DFT results

formula & space group & case & functional & remark & result \\
\hline
AgCuTl2S4 & I-42m & - & DFT (r2SCAN) & - & a-axis lattice constant 5.822 Å; lattice constant c 11.29 Å; ρ_calc 6.147 g/cc; ⟨dNN⟩ 2.393 Å; shortest Tl–neighbor distance in the first coordination shell 2.588 Å; maximum first-shell Tl–neighbour separation r_max 2.588 Å \\
Li3ScAs2 & P-3m1 & - & PET-OMat-S (machine-learned potential) & - & second-order elastic constant C44 44.80 GPa; Poisson's ratio (Voigt–Reuss–Hill average) 0.189; longitudinal wave velocity of the polycrystalline aggregate 5.567 km s⁻¹; transverse sound velocity vt of the polycrystalline aggregate 3.447 km s⁻¹; ΘD (elastic) 447.9 K \\
Cd2Zn3O5 & Imm2 & - & DFT (r2SCAN) & - & formation energy from the elements -1.43 eV atom⁻¹ \\
L12 TiIr₃ & - & +1% (001) biaxial strain & SevenNet-0 (machine-learned potential) & without LO-TO splitting & maximum zone-center phonon frequency (no LO-TO splitting) 167 1/cm \\